DFT results

Q: What does r²SCAN with HSE06 band edges give for Zn vacancy in 8H-ZnS (space group P63mc) (site 2b at 1/3 2/3 0.12) (remark: further charges may be stable)?
A: The luminescence band width at room temperature for capture of an electron by the defect with charge -1 is 0.36 eV.

Task: estimate the r²SCAN+rVV10 with HSE06 band edges result for carbon at the nitrogen position (C_N) in monoclinic La4N2Se3 (space group C2/c, No. 15).
Answer: trap level Et − Ev (2+/3+) 1.48 eV and trap depth Ec − Et (2+/3+) 0.91 eV

Task: estimate the RPA+ on r²SCAN's orbitals result for interstitial silver (Ag_i) diffusion in zinc-blende ZnTe (q = +1) (remark: this method missed its lab check).
Answer: migration energy for three-dimensional diffusion 0.24 eV

Task: estimate the r²SCAN with HSE06 band edges result for hydrogen in an interstitial position (H_i) in monoclinic GaNbO4 (space group C2/m, No. 12) (remark: further charges may be stable).
Answer: zero-phonon line energy E_ZPL for capture of a hole by the defect with charge -1 4.19 eV, relaxation energy for hole capture in charge state -1 2.75 eV, vertical emission energy for radiative hole capture by the -1 state 1.44 eV and photoluminescence linewidth at room temperature for recombination of a valence-band hole with the defect in charge state -1 1.01 eV

Task: estimate the r2SCAN meta-GGA result for the (010) surface of orthorhombic CdBeS2 (space group Pmc21, No. 26) (Cd-terminated, with S beneath).
Answer: γ_surf 0.57 J/m^2

Q: What does r2SCAN meta-GGA give for the (100) surface of KNb3O8 (space group Cmcm) (ending in KNb3O8 over KNb3O8, from the bulk band edges)?
A: The EA is 3.73 eV.

Q: What does r²SCAN+rVV10 with HSE06 band edges give for Sn vacancy in 2H-SnS2 (space group P-3m1)?
A: The trap level Et − Ev (0/2+) is 1.11 eV, the trap depth Ec − Et (0/2+) is 1.21 eV, the trap level Et − Ev (2-/0) is 2.11 eV and the trap depth Ec − Et (2-/0) is 0.21 eV.

Q: What does r²SCAN+rVV10 give for the (100) surface of chalcostibite-type CuSbSe2 (terminated by 2 Se, with Sb beneath, from the bulk band edges)?
A: The EA is 4.36 eV.
In experiments on CuSbSe2 (Pnma), the electron affinity is 3.84 eV (hydrazine solution-processed film, from valence band edge plus gap).